DFT results

amorphous InGaZnO4 (a-InGaZnO4), O atom (of a hydroxyl; neighbours Zn at 1.93 Å (which has 4 O), In at 2.08 Å (6 O); H at 0.986 Å; 0.99 Å from the defect) at interstitial H (charge +1; as a hydroxyl; nearest metals Zn at 2.5 Å, In at 2.6 Å, Ga at 3.0 Å, In at 3.0 Å and In at 3.2 Å)
functional: r2SCAN with a full core hole
remark: such values missed their lab check; a learned potential made the glass; includes a lasting rearrangement of the glass
defect-induced shift of the same atom's O K-edge onset: 1.44 eV
O K-edge absorption centroid shift relative to the same atom without the defect: 0.94 eV

amorphous In2O3 (a-In2O3), O atom (neighbours In at 2.04 Å (which has 5 O), In at 2.24 Å (5 O), In at 2.26 Å (6 O), In at 2.29 Å (7 O); 2.7 Å from the defect) at an O vacancy (charge 0; the missing O was bonded to 4 In; nearest metals In at 1.6 Å, In at 1.8 Å, In at 2.4 Å, In at 2.5 Å and In at 3.7 Å)
functional: LAK with a full core hole on r2SCAN geometries
remark: such values missed their lab check; a learned potential made the glass
defect-induced shift of the same atom's O K-edge onset: -0.23 eV
O K-edge absorption centroid shift relative to the same atom without the defect: 0.18 eV